Calculated properties

At the PET-OMat-S (machine-learned potential) level, Sc substituting for Ti in TiRhAs (Pnma) (1 in 8) shows a substitutional energy of -0.73 eV.
According to hybrid DFT (HSE06), the (0001) face of Ir₃Al₄ (R3̄m) (film thickness 6.7 Å) has a calculated bandgap energy of 0.00 eV.
According to DFT (PBEsol), Mn on the Mo site in TiTaWMo (F4̄3m) (on 1 of 8 sublattice sites) has a substitutional energy of -0.02 eV.
According to HISS, a neutral Se-on-Sb antisite (site 3 of 4) in a sheet of Bi₂Sb₄SeTe₈ (periodic cell with 30 atoms) (remark: doubtful) has a total spin magnetic moment of the cell of 1 μB.
According to hybrid DFT (HSE06), the (10-10) surface of RhPt2Zn (R-3m) (7.9 Å film) (remark: doubtful) has a magnetization M of 0.43 μ_B/atom.
At the DFT (r2SCAN) level, Cr2NbMoN4 (P3m1) (remark: doubtful: a missing or small moment may come from starting with too little spin, or none) shows an electronic DOS in a window of about ±0.4 eV centered on the Fermi energy of 0.511 states/eV per atom.
At the r2SCAN-L level, an atomically thin sheet of SnH₂F₂ (P2₁) (1L) shows a calculated smallest valence-to-conduction band gap at the same k-point of 4.904 eV.
At the DFT (r2SCAN) level, neutral B in an interstitial position in In₃S₄ (P1̄) (periodic cell with 35 atoms) shows a displacement d_max of the most displaced host atom of 1.263 Å.
According to DFT-LDA, the (100) surface of CaTiF6 (C2/m) (12.3 Å film) has an ionization energy of 9.49 eV.
At the PET-OMAD-S (machine-learned potential) level, a neutral Y vacancy in YSc₂AlC (P4/mmm) (30-atom supercell, referenced to the pure elements) shows a defect formation energy of 4.27 eV.
According to DFT (PBEsol), Ga on the B site in Ba₃Pt₇B₂ (C2/m) (on 1 of 6 sublattice sites) has an electronic DOS in a window of about ±0.4 eV centered on the Fermi energy of 0.296 states/eV per atom.
According to HSE06+D3(BJ), an atomically thin sheet of TaPt₂S₃Se₃ (Cm) (1L) (remark: doubtful) has a work function of 4.68 eV.
According to DFT (r2SCAN), TiPt₇ (C2/m) has an electronic DOS in a window of about ±0.4 eV centered on the Fermi energy of 0.785 states/eV per atom.
At the vdW-DF3-opt2 level, a (001) film of CaNiIn2 (about 8 Å thick, with Cd for the outermost In) shows a work function of 4.12 eV.
According to PET-MAD-S 1.6 (machine-learned potential), ZnCd₃Ge₂Pb₂As₈ (C2) has a speed of sound (shear waves, polycrystal) of 2.042 km/s and an elastic Debye temperature θ_D of 227.3 K.
According to SCAN+rVV10, AlGaSe2 (Cm) (remark: doubtful: the cell isn't fully relaxed) has a hole effective mass m_h* harmonically averaged over directions of 0.386 m_e and an excess enthalpy over a mechanical mixture of R3̄m GaSe and R3̄m AlSe of -20.45 meV atom⁻¹.
At the HSE06+D3 level, Ti₂PtS₄Se₂ (Cm) shows a volume of 20.2 Å^3/atom.
At the DFT (r2SCAN) level, a neutral C vacancy (next to 1 Cr and 5 Ta) in Ta₅CrC₆ (P1̄) (periodic cell with 36 atoms) shows a mean outward NN displacement Δr around the defect of 0.093 Å and a displacement d_max of the most displaced host atom of 0.127 Å.
According to hybrid DFT (HSE06), Ba₂CaRuO₆ (Fm3̄m) (remark: not the ground state) has a volume of 14.4 Å^3/atom.
According to DFT-LDA, Mg₂CoAl₃ (P6₃/mmc) has an electronic DOS in a window of about ±0.4 eV centered on the Fermi energy of 0.504 states/eV per atom.
At the SevenNet-l3i5+D3(BJ) (machine-learned potential) level, PdAg₂F₅ (C2/c) shows a VRH shear modulus G of 11.17 GPa, a VRH Young's modulus of 31.59 GPa, a Poisson's ratio (Hill) of 0.414, a polycrystalline longitudinal sound velocity of 3.596 km/s, a speed of sound (shear waves, polycrystal) of 1.374 km/s and an elastic Debye temperature θ_D of 189.7 K.
According to hybrid DFT (HSE06), Se substituting for Te in Cs6OTe2 (P-3) (1 in 6) has a calculated largest energy gap near the Fermi level of 2.669 eV and a calculated electronic gap between occupied and empty levels of 2.669 eV.
According to DFT (r2SCAN), Ba on the La site in LaSbP₂ (Cm) (25% Ba substitution) has a calculated electronic gap between occupied and empty levels of 0.000 eV.
According to DD-r2SCANH, chalcopyrite magnesium germanium phosphide has a calculated largest energy gap near the Fermi level of 2.287 eV and a calculated electronic gap between occupied and empty levels of 2.287 eV. In experiments on MgGeP2 (sphalerite, F-43m), the band gap is 2.0 eV.